Relaxed structures from a DFT study of interstitial Cu at the perfect screw dislocation in ZnSe (F-43m)

They can include metastable forms and reference structures, such as a clean host or a free molecule. Learned potentials proposed many of the starting structures, and made any amorphous part.

The defect in the dipole's cell (CuSe288Zn288, charge +3), relaxed in r2SCAN:
577
Lattice="21.2817 -19.6264 2.0022 20.5827 19.6264 -2.0039 0 0 16.0278" pbc="T T T"
Zn 30.06 10.235 -0.957
Se 13.795 9.326 -0.805
Se 27.726 9.469 -0.751
Zn 13.805 6.871 -0.691
Se 25.414 6.191 -0.558
Se 20.759 9.396 -0.565
Zn 16.109 10.149 -0.646
Zn 23.067 10.241 -0.595
Se 16.107 12.603 -0.64
Zn 25.377 13.527 -0.625
Se 18.459 6.092 -0.526
Zn 20.762 6.944 -0.497
Se 23.064 12.695 -0.542
Zn 18.413 13.445 -0.532
Se 18.393 15.898 -0.387
Zn 20.691 16.75 -0.355
Se 23.134 2.881 -0.293
Zn 18.481 3.641 -0.344
Se 20.608 19.199 -0.086
Se 20.945 -0.428 0.049
Zn 33.899 0.347 -0.017
Zn 23.217 0.443 0.037
Se 27.766 -0.393 0.078
Zn 16.34 0.345 0.052
Se 14.08 -0.512 0.151
Zn 21.032 -2.876 0.329
Se 5.66 2.922 0.319
Se 25.7 -3.644 0.427
Zn 35.944 3.606 0.443
Zn 14.099 -2.933 0.545
Zn 28.026 -2.871 0.544
Se 33.635 2.742 0.64
Zn 7.927 3.797 0.597
Se 7.964 6.223 0.724
Se 30.403 -6.956 0.815
Zn 11.803 -6.175 0.914
Se 11.799 -3.736 0.938
Zn 31.25 6.938 0.899
Se 10.299 9.379 0.962
Se 31.233 9.389 1.009
Zn 32.749 -6.244 1.108
Se 32.761 -3.809 1.127
Zn 10.309 6.925 1.064
Se 9.469 -6.939 1.164
Se 28.902 6.223 1.224
Zn 12.632 10.137 1.181
Se 12.676 2.722 1.314
Zn 28.856 3.804 1.34
Se 14.971 6.041 1.343
Zn 26.553 10.28 1.273
Zn 7.101 -2.853 1.435
Zn 24.238 6.997 1.448
Se 17.277 9.343 1.371
Se 24.241 9.445 1.4
Zn 19.585 10.19 1.436
Se 26.555 12.73 1.354
Zn 14.944 13.404 1.36
Se 4.773 -3.641 1.544
Zn 35.059 -2.949 1.477
Zn 14.977 3.576 1.525
Se 21.938 6.145 1.515
Zn 17.278 6.887 1.458
Se 19.582 12.645 1.469
Zn 21.889 13.489 1.475
Se 26.593 2.922 1.621
Se 21.865 15.944 1.628
Se 19.669 2.835 1.689
Zn 21.958 3.698 1.691
Se 6.885 -0.378 1.828
Se 35.061 -0.53 1.903
Zn 2.303 0.441 1.917
Zn 37.313 0.349 1.951
Zn 19.783 0.395 2.027
Se 17.51 -0.47 2.076
Se 24.38 -0.394 2.069
Zn 12.777 0.288 2.056
Zn 26.629 0.504 2.056
Se 20.027 -16.788 2.278
Zn 22.319 -15.927 2.267
Zn 8.983 0.635 2.264
Zn 4.489 3.748 2.334
Se 22.209 -3.681 2.352
Zn 17.563 -2.917 2.368
Zn 24.51 -2.844 2.397
Se 37.135 2.785 2.396
Se 22.291 -13.479 2.45
Zn 17.64 -12.725 2.515
Zn 24.593 -12.632 2.512
Zn 19.938 -9.431 2.543
Se 19.931 -6.975 2.519
Zn 22.236 -6.137 2.505
Se 15.273 -3.759 2.539
Se 15.329 -13.565 2.631
Se 17.63 -10.271 2.613
Se 24.592 -10.181 2.569
Se 26.906 -6.899 2.62
Zn 15.282 -6.206 2.646
Se 29.244 -3.638 2.6
Se 9.139 3.005 2.626
Zn 26.903 -9.353 2.695
Zn 12.977 -9.455 2.813
Zn 29.234 -6.106 2.777
Zn 32.455 3.628 2.758
Se 12.97 -7.007 2.888
Se 31.747 -0.497 2.905
Se 32.418 6.083 2.856
Zn 10.644 -2.863 2.968
Zn 30.06 10.234 3.048
Se 33.916 -7.043 3.134
Zn 31.585 -2.892 3.079
Se 11.48 6.077 3.112
Zn 8.301 -6.095 3.206
Se 10.779 -0.462 3.211
Zn 11.516 3.619 3.225
Zn 27.717 7.029 3.25
Se 13.8 9.32 3.208
Se 30.074 2.996 3.306
Zn 13.807 6.866 3.319
Se 27.726 9.469 3.253
Se 8.304 -3.632 3.379
Se 25.415 6.19 3.446
Se 20.759 9.396 3.442
Zn 16.112 10.147 3.364
Zn 23.067 10.242 3.412
Se 16.111 12.6 3.372
Zn 25.376 13.528 3.382
Se 36.218 -3.776 3.487
Se 18.459 6.092 3.481
Zn 20.762 6.944 3.51
Se 23.064 12.695 3.465
Zn 18.415 13.443 3.477
Zn 38.51 -2.922 3.633
Zn 3.587 -2.843 3.581
Se 16.188 2.779 3.58
Zn 25.413 3.751 3.616
Se 18.396 15.896 3.623
Zn 29.907 0.632 3.702
Se 23.134 2.881 3.712
Zn 18.481 3.641 3.662
Zn 20.693 16.749 3.653
Se 38.47 -0.474 3.927
Se 3.462 -0.392 3.889
Zn 40.742 0.398 3.95
Zn 5.717 0.502 3.881
Se 20.614 19.198 3.925
Zn 33.744 0.296 3.993
Zn 23.217 0.442 4.04
Se 20.945 -0.428 4.055
Se 27.803 -0.38 4.105
Zn 16.339 0.345 4.058
Se 23.489 -16.745 4.249
Se 14.079 -0.512 4.158
Zn 18.847 -15.977 4.312
Zn 21.032 -2.876 4.335
Se 5.661 2.923 4.325
Se 18.737 -3.724 4.381
Se 25.703 -3.642 4.432
Zn 35.931 3.596 4.448
Se 18.816 -13.526 4.499
Se 25.764 -13.436 4.517
Zn 21.12 -12.678 4.464
Se 21.111 -10.225 4.542
Se 23.414 -6.93 4.52
Zn 18.758 -6.177 4.521
Zn 28.027 -2.855 4.533
Zn 16.459 -9.466 4.631
Zn 23.419 -9.385 4.566
Se 16.454 -7.013 4.639
Zn 25.725 -6.103 4.599
Zn 14.099 -2.933 4.552
Zn 7.928 3.799 4.604
Zn 14.161 -12.737 4.668
Zn 28.067 -12.604 4.709
Se 28.075 -10.159 4.718
Se 33.626 2.734 4.659
Se 7.965 6.225 4.73
Se 14.144 -10.285 4.79
Se 30.405 -6.946 4.818
Zn 30.409 -9.404 4.931
Zn 11.802 -6.175 4.921
Se 11.798 -3.736 4.944
Zn 31.247 6.944 4.904
Se 10.3 9.384 4.967
Se 31.232 9.394 5.015
Zn 32.741 -6.2 5.099
Se 32.746 -3.761 5.099
Zn 10.311 6.929 5.07
Se 9.469 -6.939 5.17
Se 28.9 6.231 5.23
Zn 12.63 10.15 5.182
Se 12.676 2.722 5.322
Zn 28.855 3.81 5.33
Zn 26.554 10.28 5.278
Zn 7.101 -2.852 5.442
Se 14.972 6.04 5.353
Se 17.279 9.342 5.381
Se 24.242 9.445 5.406
Zn 19.587 10.189 5.444
Se 26.556 12.73 5.36
Zn 14.942 13.41 5.365
Zn 35.044 -2.946 5.48
Zn 14.977 3.576 5.534
Se 21.939 6.145 5.521
Zn 17.279 6.886 5.466
Zn 24.239 6.997 5.452
Se 19.584 12.644 5.478
Zn 21.89 13.489 5.482
Se 4.773 -3.641 5.551
Se 26.59 2.927 5.628
Se 21.865 15.943 5.637
Se 19.669 2.835 5.695
Zn 21.958 3.698 5.696
Se 6.885 -0.377 5.836
Se 35.042 -0.517 5.877
Zn 2.307 0.442 5.926
Zn 37.302 0.355 5.943
Zn 19.782 0.395 6.032
Se 17.509 -0.47 6.083
Se 24.377 -0.393 6.074
Zn 12.777 0.288 6.063
Zn 26.624 0.507 6.052
Se 20.03 -16.787 6.284
Zn 22.321 -15.926 6.273
Zn 8.983 0.637 6.271
Zn 4.491 3.749 6.341
Se 22.21 -3.681 6.358
Zn 17.564 -2.917 6.375
Zn 24.51 -2.843 6.398
Se 37.136 2.789 6.4
Se 22.293 -13.478 6.457
Zn 17.636 -12.727 6.521
Zn 24.594 -12.631 6.519
Zn 19.937 -9.431 6.549
Se 19.931 -6.976 6.526
Zn 22.236 -6.137 6.51
Se 15.273 -3.759 6.545
Se 15.327 -13.57 6.638
Se 17.629 -10.272 6.62
Se 24.593 -10.18 6.576
Se 26.906 -6.898 6.626
Se 29.238 -3.637 6.6
Se 9.139 3.007 6.633
Zn 26.904 -9.352 6.701
Zn 15.283 -6.206 6.652
Zn 32.462 3.64 6.74
Zn 12.977 -9.453 6.82
Zn 29.233 -6.104 6.78
Se 12.97 -7.006 6.895
Se 31.725 -0.481 6.918
Se 32.416 6.092 6.863
Zn 10.644 -2.862 6.975
Se 33.912 -7.026 7.126
Zn 31.572 -2.882 7.054
Se 11.48 6.08 7.118
Zn 30.059 10.238 7.054
Zn 8.302 -6.095 7.212
Se 10.779 -0.461 7.218
Zn 11.516 3.621 7.232
Se 13.797 9.328 7.212
Se 30.072 3.022 7.307
Zn 13.806 6.873 7.324
Zn 27.715 7.034 7.254
Se 27.725 9.473 7.26
Se 8.304 -3.632 7.386
Se 20.761 9.395 7.449
Zn 16.11 10.15 7.37
Zn 23.069 10.241 7.418
Se 16.108 12.604 7.378
Zn 25.378 13.527 7.388
Se 36.215 -3.766 7.489
Se 18.461 6.092 7.488
Se 25.414 6.193 7.453
Zn 20.764 6.943 7.516
Se 23.066 12.694 7.472
Zn 18.414 13.444 7.483
Zn 38.51 -2.92 7.638
Zn 3.587 -2.843 7.589
Se 16.189 2.778 7.587
Zn 25.41 3.755 7.618
Se 18.392 15.898 7.63
Zn 29.87 0.667 7.658
Se 23.132 2.882 7.719
Zn 18.481 3.64 7.669
Zn 20.691 16.749 7.661
Se 38.461 -0.47 7.924
Se 3.462 -0.392 7.899
Zn 33.772 0.322 7.924
Zn 5.717 0.502 7.89
Se 20.606 19.198 7.933
Zn 23.213 0.443 8.042
Zn 40.738 0.398 7.954
Se 20.942 -0.428 8.061
Se 27.794 -0.376 8.108
Zn 16.339 0.345 8.065
Se 14.079 -0.511 8.164
Se 23.491 -16.744 8.256
Zn 18.849 -15.976 8.316
Zn 21.033 -2.876 8.341
Se 5.661 2.923 8.333
Se 18.738 -3.724 8.387
Se 25.7 -3.642 8.438
Zn 35.934 3.602 8.447
Se 18.816 -13.525 8.505
Se 25.765 -13.435 8.523
Zn 21.12 -12.677 8.47
Se 21.111 -10.225 8.549
Se 23.414 -6.93 8.526
Zn 18.759 -6.177 8.528
Zn 28.019 -2.851 8.525
Zn 16.459 -9.465 8.637
Zn 23.419 -9.385 8.572
Se 16.455 -7.012 8.645
Zn 25.724 -6.104 8.604
Zn 14.099 -2.932 8.558
Se 33.627 2.741 8.649
Zn 7.928 3.799 8.611
Zn 14.161 -12.734 8.671
Zn 28.068 -12.603 8.715
Se 28.075 -10.159 8.724
Se 7.966 6.226 8.737
Se 14.145 -10.282 8.796
Se 30.404 -6.945 8.824
Zn 30.409 -9.404 8.937
Zn 11.803 -6.174 8.927
Zn 31.246 6.95 8.908
Se 11.798 -3.735 8.951
Se 10.3 9.386 8.973
Se 31.232 9.399 9.023
Zn 32.741 -6.206 9.097
Se 32.75 -3.759 9.082
Zn 10.311 6.929 9.077
Se 9.469 -6.936 9.177
Se 28.898 6.24 9.237
Zn 12.629 10.154 9.189
Se 12.676 2.723 9.328
Zn 28.846 3.822 9.325
Zn 26.554 10.281 9.286
Zn 7.102 -2.853 9.449
Se 14.972 6.042 9.357
Se 17.279 9.343 9.386
Se 24.243 9.446 9.414
Zn 19.587 10.189 9.45
Se 26.556 12.731 9.368
Zn 14.941 13.411 9.372
Zn 35.048 -2.952 9.488
Zn 14.977 3.577 9.54
Se 21.939 6.145 9.529
Zn 17.279 6.887 9.473
Zn 24.239 6.998 9.459
Se 19.584 12.644 9.483
Zn 21.891 13.488 9.489
Se 4.774 -3.641 9.558
Se 26.587 2.933 9.634
Se 21.866 15.943 9.642
Se 19.669 2.835 9.702
Zn 21.957 3.699 9.703
Se 35.044 -0.502 9.848
Se 6.886 -0.378 9.843
Zn 2.301 0.441 9.934
Zn 37.319 0.365 9.946
Zn 19.781 0.395 10.039
Zn 26.608 0.514 10.046
Se 17.508 -0.47 10.09
Se 24.368 -0.394 10.079
Zn 12.778 0.289 10.07
Se 20.031 -16.787 10.289
Zn 22.322 -15.927 10.28
Zn 8.984 0.636 10.278
Zn 4.489 3.747 10.349
Se 22.209 -3.682 10.366
Zn 17.564 -2.917 10.381
Zn 24.509 -2.844 10.406
Se 37.14 2.794 10.401
Se 22.293 -13.479 10.463
Zn 17.638 -12.725 10.527
Zn 24.594 -12.632 10.526
Se 19.931 -6.975 10.532
Zn 22.236 -6.137 10.517
Se 15.328 -13.566 10.643
Se 17.63 -10.271 10.626
Se 24.591 -10.181 10.583
Zn 19.938 -9.431 10.556
Se 26.901 -6.902 10.633
Se 15.273 -3.758 10.552
Se 29.219 -3.649 10.606
Se 9.139 3.007 10.64
Zn 26.903 -9.357 10.708
Zn 15.283 -6.205 10.659
Zn 32.472 3.651 10.727
Zn 12.978 -9.451 10.825
Zn 29.228 -6.122 10.788
Se 31.705 -0.498 10.847
Se 12.97 -7.004 10.902
Se 32.417 6.097 10.866
Zn 31.554 -2.97 11.036
Zn 10.645 -2.862 10.982
Se 33.908 -7.019 11.132
Se 11.48 6.079 11.125
Zn 30.06 10.238 11.063
Zn 8.302 -6.094 11.22
Se 10.78 -0.461 11.225
Zn 11.516 3.62 11.239
Se 13.797 9.327 11.215
Se 30.076 3.037 11.302
Zn 13.805 6.872 11.33
Zn 27.714 7.037 11.263
Se 27.725 9.475 11.269
Se 8.305 -3.631 11.393
Zn 16.11 10.15 11.375
Zn 23.068 10.241 11.426
Se 16.108 12.604 11.381
Zn 25.378 13.527 11.396
Se 36.207 -3.761 11.499
Se 18.46 6.092 11.495
Se 25.413 6.195 11.462
Zn 20.764 6.944 11.524
Se 20.76 9.395 11.456
Se 23.065 12.694 11.479
Zn 18.415 13.444 11.489
Zn 38.509 -2.919 11.645
Zn 3.587 -2.844 11.595
Se 16.189 2.779 11.594
Zn 25.407 3.757 11.627
Se 18.393 15.897 11.634
Zn 29.825 0.704 11.666
Se 23.131 2.883 11.727
Zn 18.481 3.641 11.677
Zn 20.692 16.749 11.666
Se 38.447 -0.47 11.937
Se 3.461 -0.393 11.904
Zn 33.904 0.373 11.875
Zn 5.717 0.501 11.896
Se 20.607 19.198 11.936
Zn 23.208 0.444 12.05
Zn 40.728 0.396 11.964
Se 20.939 -0.428 12.068
Se 27.776 -0.385 12.104
Zn 16.34 0.345 12.073
Se 14.08 -0.511 12.172
Se 23.489 -16.745 12.264
Zn 18.855 -15.973 12.321
Zn 21.032 -2.876 12.348
Se 5.66 2.922 12.34
Se 18.737 -3.724 12.394
Se 25.699 -3.644 12.448
Se 18.817 -13.524 12.511
Se 25.765 -13.437 12.53
Zn 21.122 -12.677 12.477
Se 23.412 -6.93 12.534
Zn 18.759 -6.177 12.535
Zn 28.019 -2.863 12.545
Zn 35.953 3.613 12.453
Se 21.111 -10.225 12.555
Zn 16.46 -9.464 12.644
Zn 23.419 -9.386 12.58
Zn 25.722 -6.107 12.614
Zn 14.1 -2.932 12.566
Se 33.639 2.747 12.635
Zn 7.927 3.797 12.618
Zn 14.164 -12.73 12.675
Zn 28.068 -12.605 12.723
Se 28.075 -10.161 12.732
Se 16.455 -7.012 12.652
Se 7.965 6.224 12.744
Se 14.145 -10.28 12.803
Se 30.402 -6.948 12.833
Zn 30.41 -9.409 12.945
Zn 11.803 -6.174 12.935
Zn 31.248 6.946 12.918
Se 11.799 -3.735 12.958
Se 10.299 9.382 12.982
Se 31.232 9.395 13.031
Zn 32.739 -6.209 13.109
Se 32.732 -3.744 13.105
Cu 31.715 -0.517 13.108
Zn 10.31 6.926 13.084
Se 9.469 -6.936 13.185
Se 28.899 6.237 13.245
Zn 12.629 10.149 13.193
Se 12.676 2.722 13.335
Zn 28.843 3.822 13.337
Zn 26.554 10.28 13.295
Se 14.971 6.042 13.363
Se 17.278 9.343 13.392
Se 24.242 9.445 13.422
Se 26.556 12.731 13.376
Zn 14.94 13.409 13.376
Zn 7.102 -2.853 13.456
Zn 35.051 -2.942 13.501
Zn 14.977 3.577 13.547
Se 21.939 6.145 13.537
Zn 17.279 6.887 13.479
Zn 24.239 6.998 13.469
Zn 19.586 10.189 13.456
Se 19.582 12.644 13.49
Zn 21.889 13.489 13.495
Se 4.774 -3.642 13.565
Se 26.588 2.929 13.64
Se 21.865 15.943 13.649
Se 19.669 2.835 13.71
Zn 21.958 3.698 13.713
Se 6.885 -0.378 13.849
Se 35.005 -0.499 13.883
Zn 2.302 0.44 13.939
Zn 19.783 0.395 14.049
Zn 37.295 0.357 13.965
Se 17.51 -0.47 14.098
Se 24.363 -0.396 14.084
Zn 12.777 0.288 14.077
Zn 26.601 0.51 14.056
Se 20.027 -16.789 14.298
Zn 22.32 -15.929 14.287
Zn 8.983 0.635 14.285
Se 22.208 -3.682 14.373
Zn 17.564 -2.917 14.389
Zn 24.508 -2.845 14.417
Se 37.132 2.79 14.412
Zn 4.488 3.746 14.356
Se 22.291 -13.481 14.471
Zn 17.642 -12.723 14.534
Zn 24.592 -12.635 14.533
Se 19.931 -6.975 14.54
Zn 22.236 -6.137 14.526
Se 15.33 -13.56 14.649
Se 17.63 -10.27 14.634
Se 24.589 -10.184 14.59
Zn 19.938 -9.43 14.563
Se 26.896 -6.907 14.642
Se 15.273 -3.759 14.559
Se 29.218 -3.661 14.623
Se 9.139 3.006 14.647
Zn 26.9 -9.362 14.716
Zn 15.283 -6.206 14.666
Zn 12.978 -9.453 14.833
Zn 29.223 -6.135 14.801
Zn 32.483 3.633 14.753
Se 12.97 -7.005 14.909
Se 32.42 6.083 14.872
Zn 10.644 -2.862 14.99
Se 33.908 -7.025 15.137
Zn 31.56 -3.068 15.14
Se 11.479 6.078 15.133
Zn 8.302 -6.095 15.227
Se 10.78 -0.462 15.232
Zn 11.516 3.619 15.246
Se 30.083 3.028 15.304
Zn 27.715 7.03 15.275
Se 8.305 -3.632 15.401
Se 31.71 -0.609 15.362
Se 36.213 -3.766 15.499
Zn 3.587 -2.844 15.602
Se 16.189 2.778 15.601
Zn 25.411 3.753 15.639
Zn 38.511 -2.918 15.65
Zn 29.801 0.713 15.689
Se 38.454 -0.471 15.94
Se 3.461 -0.393 15.91
Zn 5.717 0.501 15.902
Zn 40.732 0.397 15.967
Se 23.487 -16.746 16.271
Zn 18.849 -15.977 16.331
Se 18.737 -3.724 16.402
Se 18.815 -13.527 16.519
Se 25.763 -13.438 16.538
Zn 21.12 -12.679 16.484
Se 23.412 -6.931 16.541
Zn 18.758 -6.177 16.542
Se 21.11 -10.226 16.563
Zn 23.418 -9.387 16.588
Zn 25.722 -6.106 16.624
Zn 14.164 -12.734 16.686
Zn 28.066 -12.608 16.73
Se 28.072 -10.164 16.739
Zn 16.46 -9.465 16.652
Se 16.454 -7.013 16.659
Se 14.145 -10.283 16.81
Zn 30.406 -9.414 16.954
